DFT results

Formula & Symmetry & Functional & Least vertical distance from the electrons' band to the next, near its edge, in HSE06, up to 5 eV [eV] \\
\hline
Bi3 Cl1 O4 & C2/c & HSE06 & 0.34 \\